First-principles data

gaseous Si(NMe2)2(OMe), name: bis(dimethylamido)(methoxo)silicon by G0W0@ωB97X-D3(BJ)//ωB97X-D3(BJ) (remark: not checked against measurements) → binding energy of the occupied level numbered 7 from the HOMO, degenerate sets counted once 11.7 eV, binding energy of the occupied level numbered 8 from the HOMO, degenerate sets counted once 12.3 eV, binding energy of the occupied level numbered 9 from the HOMO, degenerate sets counted once 13.1 eV, binding energy of the occupied level numbered 10 from the HOMO, degenerate sets counted once 13.4 eV, binding energy of the occupied level numbered 11 from the HOMO, degenerate sets counted once 13.8 eV, binding energy of the occupied level numbered 12 from the HOMO, degenerate sets counted once 14.7 eV
gaseous 4-MeOC6H4NH2, name: 4-methoxyaniline by G0W0@ωB97X-D3(BJ)//ωB97X-D3(BJ) → binding energy of the occupied level numbered 7 from the HOMO, degenerate sets counted once 13.2 eV, binding energy of the occupied level numbered 8 from the HOMO, degenerate sets counted once 13.4 eV, binding energy of the occupied level numbered 9 from the HOMO, degenerate sets counted once 14.0 eV, binding energy of the occupied level numbered 10 from the HOMO, degenerate sets counted once 14.4 eV, binding energy of the occupied level numbered 11 from the HOMO, degenerate sets counted once 15.2 eV, binding energy of the occupied level numbered 12 from the HOMO, degenerate sets counted once 15.7 eV
gaseous BH(NHMe)2, name: bis(methylamino)borane by G0W0@ωB97X-D3(BJ)//ωB97X-D3(BJ) → binding energy of the occupied level numbered 7 from the HOMO, degenerate sets counted once 14.9 eV, binding energy of the occupied level numbered 8 from the HOMO, degenerate sets counted once 15.6 eV, binding energy of the occupied level numbered 9 from the HOMO, degenerate sets counted once 17.0 eV, binding energy of the occupied level numbered 10 from the HOMO, degenerate sets counted once 17.8 eV
gaseous TaF5(OH2), name: aquapentafluorotantalum by G0W0@ωB97X-D3(BJ)//ωB97X-D3(BJ) (remark: not checked against measurements) → binding energy of the occupied level numbered 7 from the HOMO, degenerate sets counted once 16.9 eV, binding energy of the occupied level numbered 8 from the HOMO, degenerate sets counted once 17.4 eV, binding energy of the occupied level numbered 9 from the HOMO, degenerate sets counted once 18.7 eV, binding energy of the occupied level numbered 10 from the HOMO, degenerate sets counted once 21.8 eV, binding energy of the occupied level numbered 11 from the HOMO, degenerate sets counted once 35.2 eV, binding energy of the occupied level numbered 12 from the HOMO, degenerate sets counted once 35.9 eV
gaseous WOBr3, name: tribromooxotungsten by G0W0@ωB97X-D3(BJ)//ωB97X-D3(BJ) (remark: not checked against measurements) → binding energy of the occupied level numbered 7 from the HOMO, degenerate sets counted once 12.4 eV, binding energy of the occupied level numbered 8 from the HOMO, degenerate sets counted once 12.8 eV, binding energy of the occupied level numbered 9 from the HOMO, degenerate sets counted once 13.0 eV, binding energy of the occupied level numbered 10 from the HOMO, degenerate sets counted once 13.7 eV, binding energy of the occupied level numbered 11 from the HOMO, degenerate sets counted once 14.3 eV, binding energy of the occupied level numbered 12 from the HOMO, degenerate sets counted once 14.4 eV
gaseous BCl2(acac), name: (acetylacetonato)dichloroborane by G0W0@ωB97X-D3(BJ)//ωB97X-D3(BJ) → binding energy of the occupied level numbered 7 from the HOMO, degenerate sets counted once 13.9 eV, binding energy of the occupied level numbered 8 from the HOMO, degenerate sets counted once 14.0 eV, binding energy of the occupied level numbered 9 from the HOMO, degenerate sets counted once 14.9 eV, binding energy of the occupied level numbered 10 from the HOMO, degenerate sets counted once 15.4 eV, binding energy of the occupied level numbered 11 from the HOMO, degenerate sets counted once 15.9 eV, binding energy of the occupied level numbered 12 from the HOMO, degenerate sets counted once 16.0 eV
gaseous Ti(OiPr), name: isopropoxotitanium by G0W0@ωB97X-D3(BJ)//ωB97X-D3(BJ) (remark: not checked against measurements; a ground state's spin is unsure) → binding energy of the occupied level numbered 7 from the HOMO, degenerate sets counted once 14.6 eV, binding energy of the occupied level numbered 8 from the HOMO, degenerate sets counted once 15.2 eV, binding energy of the occupied level numbered 9 from the HOMO, degenerate sets counted once 15.9 eV, binding energy of the occupied level numbered 10 from the HOMO, degenerate sets counted once 19.0 eV, binding energy of the occupied level numbered 11 from the HOMO, degenerate sets counted once 22.3 eV, binding energy of the occupied level numbered 12 from the HOMO, degenerate sets counted once 24.1 eV
gaseous LaMe2(OH), name: hydroxodimethyllanthanum by G0W0@ωB97X-D3(BJ)//ωB97X-D3(BJ) (remark: not checked against measurements) → binding energy of the occupied level numbered 7 from the HOMO, degenerate sets counted once 24.8 eV, binding energy of the occupied level numbered 8 from the HOMO, degenerate sets counted once 25.2 eV, binding energy of the occupied level numbered 9 from the HOMO, degenerate sets counted once 29.4 eV
gaseous MoCl5(NHtBu), name: (tert-butylamido)pentachloromolybdenum by G0W0@ωB97X-D3(BJ)//ωB97X-D3(BJ) (remark: not checked against measurements) → binding energy of the occupied level numbered 7 from the HOMO, degenerate sets counted once 12.5 eV, binding energy of the occupied level numbered 8 from the HOMO, degenerate sets counted once 12.8 eV, binding energy of the occupied level numbered 9 from the HOMO, degenerate sets counted once 13.1 eV, binding energy of the occupied level numbered 10 from the HOMO, degenerate sets counted once 13.5 eV, binding energy of the occupied level numbered 11 from the HOMO, degenerate sets counted once 13.8 eV, binding energy of the occupied level numbered 12 from the HOMO, degenerate sets counted once 13.9 eV
gaseous B(vinyl)3, name: trivinylborane by G0W0@ωB97X-D3(BJ)//ωB97X-D3(BJ) → binding energy of the occupied level numbered 7 from the HOMO, degenerate sets counted once 16.0 eV, binding energy of the occupied level numbered 8 from the HOMO, degenerate sets counted once 16.3 eV, binding energy of the occupied level numbered 9 from the HOMO, degenerate sets counted once 19.0 eV, binding energy of the occupied level numbered 10 from the HOMO, degenerate sets counted once 19.6 eV
gaseous VOF3, name: trifluorooxovanadium by G0W0@ωB97X-D3(BJ)//ωB97X-D3(BJ) (remark: not checked against measurements) → binding energy of the occupied level numbered 7 from the HOMO, degenerate sets counted once 17.4 eV, binding energy of the occupied level numbered 8 from the HOMO, degenerate sets counted once 30.2 eV, binding energy of the occupied level numbered 9 from the HOMO, degenerate sets counted once 37.0 eV
gaseous SiMe2(OSiMe3), name: dimethyl(trimethylsiloxo)silicon by G0W0@ωB97X-D3(BJ)//ωB97X-D3(BJ) (remark: not checked against measurements) → binding energy of the occupied level numbered 7 from the HOMO, degenerate sets counted once 13.0 eV, binding energy of the occupied level numbered 8 from the HOMO, degenerate sets counted once 13.7 eV, binding energy of the occupied level numbered 9 from the HOMO, degenerate sets counted once 14.0 eV, binding energy of the occupied level numbered 10 from the HOMO, degenerate sets counted once 14.4 eV, binding energy of the occupied level numbered 11 from the HOMO, degenerate sets counted once 14.7 eV, binding energy of the occupied level numbered 12 from the HOMO, degenerate sets counted once 15.0 eV